Simulation summary

MACE-MPA-0 (machine-learned potential) gives Mn4Fe3CoAl4 intermetallic (I4mm) a volume of 11.9 Å³/atom.
DFT-r2SCAN predicts that Mg2Zn3Al2 intermetallic (C2/m) has a volume of 16.7 Å³/atom.
DFT-r2SCAN predicts that TlSe-type InGaTe2 (I4/mcm) has a volume of 30.9 Å³/atom.
SevenNet-0 (machine-learned potential) gives rubidium chromium selenide (RbCrSe2) (P-3m1) a volume of 25.4 Å³/atom.
PET-OMAD-S (machine-learned potential) predicts that scandium palladium silicide (Sc2PdSi2) (P4/mbm) has a volume of 16.5 Å³/atom.
DFT-PBEsol gives WTiSiC3 (P3m1) a volume of 11.9 Å³/atom.
PET-OMAD-S (machine-learned potential) predicts that Al6P5As (C2) has a volume of 20.8 Å³/atom.
PET-OMat-S (machine-learned potential) gives Hf5VRu4 intermetallic (P4/mmm) (remark: not the ground state) a volume of 17.2 Å³/atom.
DFT-PBEsol predicts that Ti4Ni7AgAl4 intermetallic (P-43m) has a volume of 12.8 Å³/atom.
rev-vdW-DF2 predicts that CuAgBrCl3 (P1) has a volume of 23.6 Å³/atom.
DFT-r2SCAN predicts that Hf2TaNbGe2 (Immm) has a volume of 18.2 Å³/atom.
DFT-r2SCAN gives PtIn5 intermetallic (P21/m) a volume of 23.5 Å³/atom.